Simulation summary

amorphous In-Ga oxide (In:Ga = 2:1), O atom (bonded to 3 In and 1 Ga; 3.59 Å from the defect) at an O vacancy (charge +2; the missing O was bonded to 4 In; nearest metals In at 2.2 Å, In at 2.3 Å, In at 2.3 Å, In at 2.5 Å and In at 3.6 Å)
functional: r²SCAN
remark: not checked against measurements; a learned potential made the glass; without the cell's charged background, about 0.2 eV higher per unit of positive charge; with the core hole its sign may differ
initial-state O 1s binding-energy shift (relative to its element's mean in the defect-free film): 0.46 eV
initial-state O 1s binding-energy shift (relative to the same atom without the defect): 0.17 eV

wurtzite gallium nitride, substitutional Ca on the Ga site, charge 0, spin 1/2, about Cs symmetry, nucleus: Ga with 4 N at 1.93 to 1.96 Å, 1.96 Å from the atom with the most spin, mean of 2 alike
functional: DD-PBE0 on HSE06 geometries
quadrupole coupling eQVzz/h of ⁶⁹Ga: 20.4 MHz
net spin on the atom (in its Voronoi cell): -0.007 electrons

4H-SiC (P63mc), Mg on Si's site next to Si on C's site, 4H polytype, charge -1, C3v symmetry, local vibrational mode: the 2nd highest of 4, mostly of atoms other than the defect's Mg, 2-fold degenerate, in a phonon gap
functional: RPBE at r2SCAN's lattice
remark: its lab check passed, but had no case like this
harmonic wavenumber: 698 cm-1

V_As carrying 2 extra H atoms near the Al₂O₃ interface with cation-terminated In₀.₅Ga₀.₅As(001), depth 2.0 Å in In₀.₅Ga₀.₅As from interface 1, upper cation-terminated In₀.₅Ga₀.₅As(001)/Al₂O₃ interface
functional: HSE
remark: one site in one model; includes a wider rearrangement of the stack; not checked against measurements
binding energy (positive if bound) relative to 2 separate atoms of interstitial H 7.3 Å into the In0.5Ga0.5As (Fermi level at mid-gap of In0.5Ga0.5As): 1.73 eV
binding energy (positive if bound) relative to 2 separate atoms of interstitial H 7.3 Å into the In0.5Ga0.5As (Fermi level at the CBM of In0.5Ga0.5As): 2.25 eV

transition state in the aqueous oxidation of the Ge-H bond of GeH3-H by H2O2 with HCl, 3 further explicit waters, etchant at 1 mol/L, its parts already together, one-step oxidation; at this point: Ge-O forms, H-O forms, Ge-H breaks and O-O breaks
functional: ωB97M-V/SMD//B3LYP-D4
remark: probably too high, as this functional overestimates saddles with a long O-O bond
Ge-H Wiberg bond order (bond to the leaving group): 0.68
intrinsic atomic orbital charge on the central Ge: 0.49 e
intrinsic atomic orbital charge on the leaving H: -0.01 e
Ge-O Wiberg bond order (forming bond): 0.12

Al₃Cu₂ (P-3m1), free-standing (11-20) nanofilm (thickness 0.82 nm), 4-monolayer film, J ∥ [1-100], 300 K
functional: RPBE on rescaled r2SCAN geometries
remark: not checked against measurements
ballistic conductance per width (Fermi level shifted by -0.2 eV): 6.23 G₀/nm
ballistic conductance per width (Fermi level shifted by -0.1 eV): 6.10 G₀/nm
ballistic conductance per width (Fermi level shifted by +0.1 eV): 6.96 G₀/nm
ballistic conductance per width (Fermi level shifted by +0.2 eV): 7.13 G₀/nm

unmodified RuO₂ (110) surface, ordered monolayer of the sulfonic acid C12H26O3S (R-SO3H → RSO3* + H*, R = dodecyl, H* on a surface anion), surface density 2.55 molecules per nm², 1 in each cell
functional: rev-vdW-DF2
remark: this kind of calculation missed its lab check; r2SCAN+rVV10's magnetism here may be an artefact; such changes were mostly too negative; without spin, though the layer may be magnetic
change in work function on coating: -1.12 eV

amorphous ternary oxide containing indium and gallium in a mole ratio of 3 to 1, In atom (bonded to 5 O; to 6 O without the defect; 3.42 Å from the defect) at an O vacancy (charge +2; the missing O was bonded to 2 In and 1 Ga; nearest metals In at 2.3 Å, Ga at 2.3 Å, In at 2.4 Å, Ga at 3.2 Å and In at 3.4 Å)
functional: r²SCAN
remark: not checked against measurements; a learned potential made the glass; includes a lasting rearrangement of the glass; without the cell's charged background, about 0.2 eV higher per unit of positive charge; with the core hole its sign may differ
initial-state In 1s binding-energy shift (relative to its element's mean in the defect-free film): 0.55 eV
initial-state In 1s binding-energy shift (relative to the same atom without the defect): 0.30 eV

amorphous multicomponent oxide with In, Ga and Zn cations in a mole ratio of 2:1:2, O atom (bonded to 1 In, 1 Ga and 1 Zn; 3.12 Å from the defect) at interstitial H (charge -1; as a hydroxyl; nearest metals Zn at 2.5 Å, In at 2.8 Å, In at 3.0 Å, In at 3.1 Å and Zn at 3.2 Å)
functional: r²SCAN
remark: not checked against measurements; a learned potential made the glass; metals trap two of the electrons, and in HSE06 such forms are almost never as stable as charge +1; without the cell's charged background, about 0.2 eV higher per unit of positive charge; with the core hole its sign may differ
initial-state O 1s binding-energy shift (relative to its element's mean in the defect-free film): -0.42 eV
initial-state O 1s binding-energy shift (relative to the same atom without the defect): 0.12 eV

amorphous Al2O3 on amorphous SiO2, O vacancy (charge +1; spin moment 1 μB; 2.6 Å into the amorphous Al2O3 from the interface; nearest its centre are Al at 1.8 Å, O at 2.0 Å and O at 2.3 Å) in a stack
functional: PBEsol on HSE06 geometries
remark: atoms' shifts narrowly missed their lab check; one small model of the interface
initial-state O 1s binding-energy shift caused by the defect (one atom 3.2 Å from the defect's centre, the higher in value of 2 sorts there): 0.72 eV
initial-state Al 2p binding-energy shift caused by the defect (one atom 3.4 Å from the defect's centre, the lower in value of 2 sorts there): 0.25 eV
initial-state Al 2p binding-energy shift caused by the defect (one atom 3.4 Å from the defect's centre, the higher in value of 2 sorts there): 0.45 eV
initial-state O 1s binding-energy shift caused by the defect (one atom 3.4 Å from the defect's centre, the lower in value of 2 sorts there): 0.19 eV
initial-state O 1s binding-energy shift caused by the defect (one atom 3.4 Å from the defect's centre, the higher in value of 2 sorts there): 0.36 eV

monoclinic gallium oxide, substitutional C on the O site neighboring substitutional Zn on the Ga site, charge 0, spin 1/2, on the Ga site with 4 O at a mean 1.84 Å and the O site with 3 Ga at a mean 1.87 Å, about C1 symmetry, nucleus: Zn with 3 O at 1.88 to 1.95 Å and 1 C at 2.15 Å, part of the defect, 2.15 Å from the atom with the most spin
functional: HSE
quadrupole coupling eQVzz/h of ⁶⁷Zn: 31.0 MHz
field-gradient asymmetry η: 0.44
net spin on the atom (in its Voronoi cell): 0.105 electrons
net s spin on the atom (in its PAW sphere): 0.019 electrons
net p spin on the atom (in its PAW sphere): 0.047 electrons
net d spin on the atom (in its PAW sphere): 0.026 electrons

ordered Ga₀.₂₅Al₀.₇₅P (P-43m), substitutional As on the Al site, alloy with an ordered atomic arrangement
functional: HSE
transition level above valence band (+2/+1): 0.99 eV
transition level below conduction band (+2/+1): 1.32 eV
transition level above valence band (+1/0): 1.44 eV
transition level below conduction band (+1/0): 0.87 eV

gas-phase silylation SiH(N(CH3)2)3 + Si2H6 → CH3N(CH3)SiH(SiH3)N(CH3)CH3 + SiH3N(CH3)2
functional: PW6B95-D3(BJ)//ωB97X-D3(BJ)
remark: not checked against measurements
reaction enthalpy at 298 K: 31.9 kJ/mol

interstitial H in amorphous In-Sc-O with an In/Sc atomic ratio of 5/1, charge -1, H bonded to an O whose neighbours are In at 2.15 Å, In at 2.25 Å, Sc at 2.50 Å, next O at 1.98 Å from the H
functional: r²SCAN
remark: a learned potential made the glass; this method's wavenumbers just missed their lab check
harmonic O-H stretch wavenumber: 3614 cm-1
O-H bond length: 0.970 Å
Bader charge of H: 0.56 e

clean Ni(111), ordered monolayer of the alkyne C20H38 (R-C≡CH → RCC* + ½ H2, R = octadecyl), surface density 5.5 molecules per nm², 2 in each cell
functional: optB88-vdW on rev-vdW-DF2 geometries
remark: not checked against measurements; noisy by about 0.05 eV
work function of the uncoated surface: 5.39 eV

wurtzite ZnO (P63mc), Na on Zn's site next to interstitial Li, charge 0, atom: O with 1 Li at 1.87 Å, 3 Zn at 1.97 to 1.99 Å and 1 Na at 2.25 Å, 1.9 Å from the defect
functional: HSE06 ΔSCF on r2SCAN geometries
remark: such values missed their lab check
core-level O 1s binding-energy shift (relative to the perfect crystal): -0.25 eV

MFM capacitor at V = 0 (film: Pca21 HfO₂ (001), both electrodes: W (110)), 8 cation planes thick, bcc W strained to fit the film, abrupt single-domain model, polarization counted from cubic fluorite, with 1/2 O removed for each outermost cation at its top interface, polarized away from the top interface
functional: r2SCAN+rVV10
remark: not checked against measurements; includes any change in the interface's reconstruction
energy change from the stoichiometric interface (relative to O2 at 0 K, uncorrected): 4.44 eV per O removed

NH/TiN(111) (1 ML, bulk-continuation N sites), Zr atom (bonded to 4 Cl, and to 3 N of the surface) of intact adsorbed ZrCl4, adsorbate coverage of 1.08 per nm²
functional: PBEsol ΔSCF on r2SCAN+rVV10 geometries
remark: not checked against measurements; an idealized termination; less sure for a transition metal in a compound
core-level Zr 3d5/2 binding-energy shift (relative to Zr bonded to 4 Cl in gaseous ZrCl4, after adding the adsorbate-free surface's work function): -5.26 eV

baddeleyite (zirconia), substitutional C on the O site neighboring substitutional Ga on the Zr site, charge -3, on the O site with 4 Zr at 2.15 to 2.27 Å, atom: C with 1 Ga at 1.95 Å and 3 Zr at 2.18 to 2.21 Å, part of the defect
functional: r2SCAN ΔSCF
remark: such values missed their lab check
initial-state part of the C 1s shift (relative to interstitial C at charge +4): -10.12 eV

Nb_6 adsorbed on pristine β-Mo₂N(001), unreacted with the surface
functional: RPBE
remark: the same calculation in r2SCAN+rVV10 missed its lab check; rests on an intact structure that is metastable against reacting with the surface
energy of the heaped or upright form less the flat-lying form: 0.32 eV

Me-amd adsorbed on Si-terminated NiSi2(111) precovered with 15.6 Ni per nm², 1.15 nm² cell, Me-amd: N,N'-dimethylacetamidinate
functional: rev-vdW-DF2
net Bader charge on the adsorbate: -0.64 e
work function change on adsorption: -1.14 eV
highest harmonic wavenumber of the adsorbate: 3085 cm-1

cubic yttrium oxide (Ia-3), substitutional Fe on the Y site, 6-fold O-coordinated Y site, mean distance 2.28 Å, total magnetic moment 5 μB for q = 0 and 4 μB for q = -1
functional: HSE
remark: the host also self-traps holes; such barriers missed their lab check, and real ones can be far lower
classical capture barrier from the configuration-coordinate curves (hole capture at charge -1): 0.93 eV
Marcus capture barrier (hole capture at charge -1): 0.87 eV

Re (P63/mmc), cleavage on the (10-11) plane, cut between atomic planes 1.75 Å apart
functional: r²SCAN
remark: not checked against measurements; in r2SCAN the structure is unstable, or nearly so, even before it's strained
relaxed work of separation (both faces together, in the 1×1 cell): 7.21 J/m²
rigid work of separation (both faces together, unrelaxed): 7.41 J/m²
peak traction (in rigid separation): 48.6 GPa
opening at the peak traction: 0.54 Å
rigid work of separation per broken bond: 0.92 eV

rock-salt magnesium oxide, substitutional Ga on the Mg site neighboring a Mg-site vacancy, charge 0, spin 1/2, about Cs symmetry, nucleus: O with 6 Mg at 2.08 to 2.15 Å, 2.95 Å from the atom with the most spin
functional: DD-PBE0 on HSE06 geometries
remark: HSE06, which gave the structure, may spread the hole too far
isotropic ¹⁷O hyperfine coupling a: -1.94 MHz
axial ¹⁷O hyperfine coupling b (A∥ = a + 2b): -3.54 MHz
quadrupole coupling eQVzz/h of ¹⁷O: -0.58 MHz
net spin on the atom (in its Voronoi cell): 0.018 electrons